Computed values

formula, symmetry, system, theory, remark, result
MoWN₂, P3m1, -, PET-OMAD-S (machine-learned potential), -, volume 11.5 A^3/atom
Pd2Ni2SiGe3, Pm, +1.2% biaxial strain in the (001) plane, GGA-PBEsol, -, volume 14.5 A^3/atom
Sr2AlNbO6, P4/mmm, -, MACE-MPA-0 (machine-learned potential), -, isotropic shear modulus μ (Hill approximation) 97.29 GPa; E_VRH 242.2 GPa; elastic stiffness c11 316.9 GPa; elastic stiffness c12 94.01 GPa; elastic stiffness c13 95.06 GPa; elastic stiffness c33 235.2 GPa
SnPbCs₂Br₆, P4/m, -, GGA-PBEsol, -, calculated density 4.616 g/cc; average nearest-neighbor distance 3.073 Å; cell parameter a 8.071 Å; lattice parameter c 5.915 Å; average nearest-neighbor distance at the 2-coordinate Br site 2.941 Å
GaAl3PAs3, Cm, -, WC, -, orientationally averaged effective hole mass (harmonic average) 0.223 m0
InYN₂, P4/mmm, -, GGA-PBEsol, -, energy relative to the ordered Cmmm structure 35.18 meV/atom
InB₇N₈, Cmm2, at 4 GPa, DFT-LDA, -, m_e* 0.86 m0
In₂BN₃, P3m1, -, GGA-PBEsol, doubtful: the gap is so narrow that the bands may be inverted, m_e* 0.06 m0